Simulation summary

According to PBE+D3(BJ), the Sn_In defect (6-fold site) in rhombohedral zinc indium sulfide [R3m] (x_Sn = 25%) (remark: doubtful) has a net spin moment of the cell of 0.225 μB and a largest spin moment on one atom of 0.056 μB.

At the DFT-PBEsol level, Bi substituting for Sn in a sheet of SnSb2Te4 (under +1% of biaxial strain in its plane, 1 in 4) (remark: doubtful) shows a net spin moment of the cell of 0.463 μB and a largest spin moment on one atom of 0.035 μB.

According to DFT (LDA), I substituting for Se (site 1 of 3) in a sheet of Sb2Se3 (16.7% I) (remark: doubtful: the moment doesn't fit the electron count, so bands are partly filled on this k-mesh) has a net spin moment of the cell of 0.714 μB and a largest spin moment on one atom of 0.191 μB.

At the DFT (LDA) level, the v_Mg⁰ defect (next to 1 S and 3 Te) in trigonal ordered MgS0.5Te0.5 [P3m1] (calculated in a cell of 36 atoms) (remark: doubtful) shows a net spin moment of the cell of 0.003 μB and a largest spin moment on one atom of 0.000 μB.

According to rVV10, a neutral F interstitial in graphite (C) [P63/mmc] (36-atom cell) (remark: doubtful: the moment doesn't fit the electron count, so bands are partly filled on this k-mesh) has a net spin moment of the cell of 0.556 μB and a largest spin moment on one atom of 0.058 μB.

According to PBE+D3(BJ), the v_Sn⁰ defect in monoclinic Sn2GeSiO8 [P2/m] (calculated in a cell of 48 atoms) (remark: doubtful: the moment doesn't fit the electron count, so bands are partly filled on this k-mesh) has a net spin moment of the cell of 3.888 μB and a largest spin moment on one atom of 0.487 μB.

At the DFT (LDA) level, the Sb_Te defect in a sheet of tungsten ditelluride (doped with 12.5% antimony, biaxially strained in-plane by +1%) (remark: doubtful) shows a net spin moment of the cell of 0.000 μB and a largest spin moment on one atom of 0.000 μB.

According to DFT (LDA), the Cd_Ga defect (site 2 of 2) in trigonal In2Ga2SSe3 [P3m1] (1-in-8 replacement) (remark: doubtful: the moment doesn't fit the electron count, so bands are partly filled on this k-mesh) has a net spin moment of the cell of 0.509 μB and a largest spin moment on one atom of 0.045 μB.